Q: What does harmonic transition-state theory on rev-vdW-DF2 give for the surface reaction NbF5* + SiCl3* ⟶ NbF4* + SiCl3F* on the Si-terminated NbSi2(10-12) slab (remark: this method missed its lab check on barriers; further bonds break past the saddle)?
A: The log10 of the forward rate constant in s⁻¹ at 200 °C, per site at unit coverages is 6.7, the log10 of the forward rate constant in s⁻¹ at 300 °C, per site at unit coverages is 7.8, the log10 of the forward rate constant in s⁻¹ at 400 °C, per site at unit coverages is 8.6 and the log₁₀(k_−1/s⁻¹), reverse step, per site with θ = 1 for each reacting adsorbate, T = 300 °C is 5.5.

Q: What does harmonic transition-state theory on optB88-vdW//rev-vdW-DF2 give for the reaction AlCpI2* → AlCpI* + I* on Al-terminated γ-TiAl(110) (remark: the same calculation in rev-vdW-DF2 missed its lab check on barriers; the barrier may be too low, as DFT didn't follow the whole path)?
A: The log10(k1/s⁻¹), forward step, T = 200 °C is 6.0, the log10(k1/s⁻¹), forward step, T = 300 °C is 7.2, the log10(k1/s⁻¹), forward step, T = 400 °C is 8.1, the log₁₀(k_−1/s⁻¹), reverse step, per site with θ = 1 for each reacting adsorbate, T = 300 °C is 4.7 and the log₁₀ of the surface reaction probability per collision from the gas phase at 300 °C is 0.0.

Task: estimate the harmonic transition-state theory on optB88-vdW//rev-vdW-DF2 result for SiIN(CH3)2* → N(CH3)2* + SiI* on Si-terminated TaSi2(10-12) (remark: the same calculation in rev-vdW-DF2 missed its lab check on barriers).
Answer: log10(k1/s⁻¹), forward step, T = 200 °C 9.0, log10(k1/s⁻¹), forward step, T = 300 °C 9.8, log10(k1/s⁻¹), forward step, T = 400 °C 10.4 and log₁₀(k_−1/s⁻¹), reverse step, per site with θ = 1 for each reacting adsorbate, T = 300 °C 7.9

Task: estimate the harmonic transition-state theory on optB88-vdW//rev-vdW-DF2 result for the reaction SiCl2* → SiCl* + Cl* on Ni/Si-terminated NiSi(111) precovered with 13.0 Si per nm² (1.16 nm² cell) (remark: the same calculation in rev-vdW-DF2 missed its lab check on clean surfaces' barriers).
Answer: log10(k1/s⁻¹), forward step, T = 200 °C 6.3, log10(k1/s⁻¹), forward step, T = 300 °C 7.5, log10(k1/s⁻¹), forward step, T = 400 °C 8.3, log₁₀(k_−1/s⁻¹), reverse step, per site with θ = 1 for each reacting adsorbate, T = 300 °C 5.8 and log₁₀ of the surface reaction probability per collision from the gas phase at 300 °C 0.0

Q: What does harmonic transition-state theory on optB88-vdW//rev-vdW-DF2 give for the transfer of a single iodine atom from adsorbed Al(CH3CH(CH2)CH3)I2 to the aluminum-terminated Al3Ta(110) surface leaving adsorbed Al(CH3CH(CH2)CH3)I (remark: the same calculation in rev-vdW-DF2 missed its lab check on barriers)?
A: The log10(k1/s⁻¹), forward step, T = 200 °C is 9.9, the log10(k1/s⁻¹), forward step, T = 300 °C is 10.4, the log10(k1/s⁻¹), forward step, T = 400 °C is 10.7, the log₁₀(k_−1/s⁻¹), reverse step, per site with θ = 1 for each reacting adsorbate, T = 300 °C is 12.1 and the log₁₀ of the surface reaction probability per collision from the gas phase at 300 °C is 0.0.

Q: What does harmonic transition-state theory on rev-vdW-DF2 give for the reaction CH2CH* + O* → C2H2* + OH* on Mo(110) (remark: this method missed its lab check on barriers; a lower path, on which other bonds change too, may exist)?
A: The log10 of the forward rate constant in s⁻¹ at 200 °C, per site at unit coverages is 0.2, the log10 of the forward rate constant in s⁻¹ at 300 °C, per site at unit coverages is 2.5, the log10 of the forward rate constant in s⁻¹ at 400 °C, per site at unit coverages is 4.1 and the log₁₀(k_−1/s⁻¹), reverse step, per site with θ = 1 for each reacting adsorbate, T = 300 °C is 2.8.

Q: What does harmonic transition-state theory on r²SCAN+rVV10//rev-vdW-DF2 give for H2* + Cl* → HCl* + H* on CoSi2 (111), Si-terminated surface (remark: the same calculation in rev-vdW-DF2 missed its lab check on barriers)?
A: The log10 of the forward rate constant in s⁻¹ at 200 °C, per site at unit coverages is -2.0, the log10 of the forward rate constant in s⁻¹ at 300 °C, per site at unit coverages is 0.0, the log10 of the forward rate constant in s⁻¹ at 400 °C, per site at unit coverages is 1.4 and the log₁₀(k_−1/s⁻¹), reverse step, per site with θ = 1 for each reacting adsorbate, T = 300 °C is 5.8.

Q: What does harmonic transition-state theory on rev-vdW-DF2 give for the reaction CH3OH* → CH3* + OH* on Ir(111) precovered with 1.9 (EtCp) per nm² (1.61 nm² of surface per periodic cell) (remark: this method missed its lab check on clean surfaces' barriers)?
A: The log10(k1/s⁻¹), forward step, T = 200 °C is -7.5, the log10(k1/s⁻¹), forward step, T = 300 °C is -4.1, the log10(k1/s⁻¹), forward step, T = 400 °C is -1.7, the log₁₀(k_−1/s⁻¹), reverse step, per site with θ = 1 for each reacting adsorbate, T = 300 °C is -5.5 and the log₁₀ of the reaction probability per gas-surface collision at 300 °C, without blocking by the layer is -14.7.